First-principles data

With ωB97X-D3(BJ), we obtain for the gas-phase proton-transfer reaction TaH$_2$F$_3$ + H$_2$ → TaH$_3$F$_2$ + HF a molar reaction entropy Δ$_r$S at T = 298 K and p = 1 bar of 24.1 J/(mol K) and a ΔZPE of reaction of 9.2 kJ/mol.
Calculations on the vapor-phase conversion of Co(CH$_2$CHCH$_2$)(CO)$_3$ and Al(CH$_3$)$_3$ into Co(CH$_3$)(CO)$_3$ and Al(CH$_2$CHCH$_2$)(CH$_3$)$_2$ by exchange of ligands with ωB97X-D3(BJ) yield a molar reaction entropy Δ$_r$S at T = 298 K and p = 1 bar of 25.7 J/(mol K) and a ΔZPE of reaction of -0.9 kJ/mol.
With ωB97X-D3(BJ), we obtain for the gas-phase proton-transfer reaction Zr(NH$_2$)$_2$F$_2$ + NH$_3$ → Zr(NH$_2$)$_3$F + HF a molar reaction entropy Δ$_r$S at T = 298 K and p = 1 bar of -9.7 J/(mol K) and a ΔZPE of reaction of -6.0 kJ/mol.
With ωB97X-D3(BJ), we obtain for the gas-phase proton-transfer reaction SiH$_2$I$_2$ + H$_2$O$_2$ → SiHI$_2$OOH + H$_2$ a molar reaction entropy Δ$_r$S at T = 298 K and p = 1 bar of -36.9 J/(mol K) and a ΔZPE of reaction of -17.5 kJ/mol.
Calculations on the gas-phase oxidative addition Rh(EtCp) + CH3CH2I → Rh(C2H5)(EtCp)I with ωB97X-D3(BJ) yield a molar reaction entropy Δ$_r$S at T = 298 K and p = 1 bar of -211.6 J/(mol K) and a ΔZPE of reaction of 5.7 kJ/mol.
Calculations on the gas-phase abstraction MoH2(EtCp)2 + CH3 → MoH(EtCp)2 + CH4 with ωB97X-D3(BJ) yield a molar reaction entropy Δ$_r$S at T = 298 K and p = 1 bar of -6.6 J/(mol K) and a ΔZPE of reaction of 14.5 kJ/mol.
With ωB97X-D3(BJ), we obtain for the gas-phase protolysis NbCp(CO)4 + CH3OH → Nb(CH3O)(CO)4 + CpH a molar reaction entropy Δ$_r$S at T = 298 K and p = 1 bar of 14.1 J/(mol K) and a ΔZPE of reaction of -3.9 kJ/mol.
Calculations on the gas-phase ligand exchange MoHCl3 + BH3 → MoH2Cl2 + BH2Cl with ωB97X-D3(BJ) yield a molar reaction entropy Δ$_r$S at T = 298 K and p = 1 bar of 20.6 J/(mol K) and a ΔZPE of reaction of -1.3 kJ/mol.